With Boltzmann equation in r2SCAN, we obtain for Sr₄Ta₂O₉ (P3̄c1, No. 165) an off-diagonal fraction κOD/κL at 300 K (BTE, r2SCAN) of 24.74 %, an anisotropy factor κ_lat(max)/κ_lat(min) at T = 300 K from the BTE with the r2SCAN meta-GGA of 1.20, a lowest directional κL at 300 K (r2SCAN, phonon BTE) of 1.70 W/(m K), a r2SCAN BTE mode-averaged phonon linewidth normalized by frequency at 300 K of 3.84 % and an avg. lattice thermal conductivity (LTC) at 300 K with the r2SCAN meta-GGA of 1.82 W/(m K).